{"compound": "InGaZnO4 (amorphous, quench rate = 270 K/ps)", "system": "O atom (bonded to 1 In, 1 Ga and 1 Zn; 3.47 Å from the defect) at interstitial H (charge +1; as a hydroxyl; nearest metals Ga at 2.3 Å, Zn at 2.5 Å, Zn at 2.6 Å, Ga at 2.6 Å and Zn at 2.8 Å)", "method": "HSE06 on r2SCAN geometries", "remark": "such values missed their lab check; a learned potential made the glass; includes a lasting rearrangement of the glass", "¹⁷O quadrupole coupling constant (C_Q) [MHz]": 4.50}